DFT results

## Si⁰–Si²⁺–O pathway for silicon migration in model D of the Si(110)–SiO$_2$ interface (case 40: r_Si–Si = 2.34 Å, θ_Si–O–Si = 140°) strained by -0.1%
HSE results
formation energy relative to the atom in crystalline Si: 3.68 eV